Task: estimate the r2SCAN result for the Ca-La-Al compound CaLa3Al8 (P3m1).
Answer: N_3d(E_F) of Ca in states/(eV·Ca atom) 0.50, N_5d(E_F) of La in states/(eV·La atom) 0.76, N_4f(E_F) of La in states/(eV·La atom) 0.10 and N_3p(E_F) of Al in states/(eV·Al atom) 0.33

Task: estimate the r²SCAN+rVV10 result for the Ba-Sr-Pd compound Ba2SrPd (Immm).
Answer: N_5d(E_F) of Ba in states/(eV·Ba atom) 0.51, N_4d(E_F) of Sr in states/(eV·Sr atom) 0.41 and N_4d(E_F) of Pd in states/(eV·Pd atom) 0.020

Task: estimate the r2SCAN result for FrRu2O8 (R-3m).
Answer: N_4d(E_F) of Ru in states/(eV·Ru atom) 1.32 and N_2p(E_F) of O in states/(eV·O atom) 0.55

Q: What does r²SCAN+rVV10 give for the strontium nickel antimonide Sr3Ni2Sb4 (C2/m)?
A: The N_4d(E_F) of Sr in states/(eV·Sr atom) is 0.16, the N_3d(E_F) of Ni in states/(eV·Ni atom) is 0.39, the N_5s(E_F) of Sb in states/(eV·Sb atom) is 0.016 and the N_5p(E_F) of Sb in states/(eV·Sb atom) is 0.26.

Q: What does r2SCAN give for the Sc-Mg compound ScMg2 (I41/amd)?
A: The N_3d(E_F) of Sc in states/(eV·Sc atom) is 1.61.

Task: estimate the r2SCAN result for the Mn-Pt-Au compound MnPtAu2 (I4/mmm).
Answer: N_3d(E_F) of Mn in states/(eV·Mn atom) 0.22, N_5d(E_F) of Pt in states/(eV·Pt atom) 0.30 and N_5d(E_F) of Au in states/(eV·Au atom) 0.088

Q: What does r2SCAN give for Rh4Sr2Ge3Sb (P-4m2)?
A: The N_4d(E_F) of Sr in states/(eV·Sr atom) is 0.40, the N_4d(E_F) of Rh in states/(eV·Rh atom) is 0.50, the N_4s(E_F) of Ge in states/(eV·Ge atom) is 0.046, the N_4p(E_F) of Ge in states/(eV·Ge atom) is 0.37, the N_5s(E_F) of Sb in states/(eV·Sb atom) is 0.033 and the N_5p(E_F) of Sb in states/(eV·Sb atom) is 0.46.

Q: What does r2SCAN give for the sodium nickel plutonium sulfide NaNiPu2S4 (Cmcm)?
A: The N_3d(E_F) of Ni in states/(eV·Ni atom) is 1.21, the N_6d(E_F) of Pu in states/(eV·Pu atom) is 0.11, the N_5f(E_F) of Pu in states/(eV·Pu atom) is 0.69 and the N_3p(E_F) of S in states/(eV·S atom) is 0.071.

Q: What does r2SCAN give for HfTi2Ga2 (P4/mbm)?
A: The N_5d(E_F) of Hf in states/(eV·Hf atom) is 0.83, the N_3d(E_F) of Ti in states/(eV·Ti atom) is 1.10, the N_4s(E_F) of Ga in states/(eV·Ga atom) is 0.007 and the N_4p(E_F) of Ga in states/(eV·Ga atom) is 0.17.

Q: What does r2SCAN give for the Ta-Nb-Mo compound TaNb6Mo5 (Cmmm)?
A: The N_5d(E_F) of Ta in states/(eV·Ta atom) is 0.82, the N_4d(E_F) of Nb in states/(eV·Nb atom) is 0.48 and the N_4d(E_F) of Mo in states/(eV·Mo atom) is 0.54.

Q: What does r2SCAN give for the palladium silver germanide Pd7AgGe2 (I4/mmm)?
A: The N_4d(E_F) of Pd in states/(eV·Pd atom) is 0.21, the N_4d(E_F) of Ag in states/(eV·Ag atom) is 0.11, the N_4s(E_F) of Ge in states/(eV·Ge atom) is 0.071 and the N_4p(E_F) of Ge in states/(eV·Ge atom) is 0.35.

Task: estimate the r2SCAN result for Sr3Ge2Si2 (Immm).
Answer: N_4d(E_F) of Sr in states/(eV·Sr atom) 0.56, N_4s(E_F) of Ge in states/(eV·Ge atom) 0.048, N_4p(E_F) of Ge in states/(eV·Ge atom) 0.24 and N_3p(E_F) of Si in states/(eV·Si atom) 0.40

Q: What does r²SCAN+rVV10 give for TaTeS (P21/m)?
A: The N_5d(E_F) of Ta in states/(eV·Ta atom) is 0.75, the N_5s(E_F) of Te in states/(eV·Te atom) is 0.012, the N_5p(E_F) of Te in states/(eV·Te atom) is 0.26 and the N_3p(E_F) of S in states/(eV·S atom) is 0.16.

Task: estimate the r²SCAN+rVV10 result for AgGeTe2 (Pmn21).
Answer: N_4d(E_F) of Ag in states/(eV·Ag atom) 0.21, N_4s(E_F) of Ge in states/(eV·Ge atom) 0.10, N_4p(E_F) of Ge in states/(eV·Ge atom) 0.16, N_5s(E_F) of Te in states/(eV·Te atom) 0.019 and N_5p(E_F) of Te in states/(eV·Te atom) 0.64

Q: What does r²SCAN+rVV10 give for Sr5YSe6 (C2/m)?
A: The N_4d(E_F) of Sr in states/(eV·Sr atom) is 0.31, the N_4d(E_F) of Y in states/(eV·Y atom) is 0.80 and the N_4p(E_F) of Se in states/(eV·Se atom) is 0.027.

Task: estimate the r2SCAN result for the Co-Ni compound Co2Ni3 (C2/m).
Answer: N_3d(E_F) of Co in states/(eV·Co atom) 0.77 and N_3d(E_F) of Ni in states/(eV·Ni atom) 0.97